Computed values

Compound  Symmetry  Functional  Result
AcHICl  R3m  r²SCAN+rVV10 shifted to the HSE06 gap  refractive index n (λ → ∞) 2.03; electronic contribution to the dielectric constant 4.11; index of refraction at 589 nm 2.08; long-wavelength birefringence 0.051; birefringence Δn at 589 nm 0.058; Abbe number (νd) 25
Zn(NH3)CO3  Pna21  r²SCAN+rVV10  Pugh's ratio B/G 2.47; longitudinal speed of sound 3.88 km/s; shear sound velocity 1.99 km/s; Debye velocity 2.23 km/s; T_Debye 306 K; minimum lattice thermal conductivity 0.93 W/(m K)
Ba2AuGa3Al4  P-4m2  DFT (r2SCAN)  average QTAIM atomic volume of Ba 26.0 Å3; average QTAIM atomic volume of Au 31.4 Å3; average QTAIM atomic volume of Ga 27.7 Å3; average QTAIM atomic volume of Al 15.1 Å3
CaY2HfAs4  P2/m  DFT (r2SCAN)  interband ε2 at 3 eV 9.4; interband ε2 at 5 eV 8.6
RbMnP  P4/nmm  r²SCAN+rVV10  d ln M/d ln V 0.18; K 27.1 GPa
Y5CuTe4  I4/m  r²SCAN+rVV10  Te 5p electron count per atom (filled states) 4.5; occupied Te 5p band centre relative to EF -4.11 eV
Zn2GeTe4  I-42m  r²SCAN+rVV10  hydrostatic pressure coefficient of the energy gap -77.8 meV/GPa; calculated band gap volume deformation potential 2.68 eV; K 34.4 GPa
Ta3Nb4Rh  P4/mmm  DFT (r2SCAN)  interband ε2 at 0.5 eV 115; interband ε2 at 0.75 eV 72; interband ε2 at 1 eV 54; interband ε2 at 1.25 eV 48; interband ε2 at 1.5 eV 32; interband ε2 at 2 eV 22